formula; case; functional; remark; overall barrier (largest rise from any state to a later one, desorption included) [eV]
Cl-covered Si(001)-2×1; "reaction Ge2H6(g) + Cl* → GeH3* + GeH3Cl(g) (exchange with a surface group; the two bonds swap partners) at a surface Si atom, 2.36 nm² cell"; HSE06-D3(BJ)//r2SCAN+rVV10; "not checked against measurements; includes a rearrangement after desorption"; 2.37
α-cristobalite SiO2(101) terminated by 4.9 non-geminal single silanol groups per nm²; "reaction O-SiH2(NHtBu)* + H → O-SiH2* + tBuNH2 (ligand's removal by a hydrogen atom; following O-H* + SiH2(NHtBu)2 → O-SiH2(NHtBu)* + tBuNH2; the grafted Si is bonded to one O of the surface), in-plane supercell area 1.63 nm²"; HSE06-D3(BJ)//r2SCAN+rVV10 with a ωB97M-V cluster correction; "not checked against measurements; the saddle covers only part of the step"; 0.66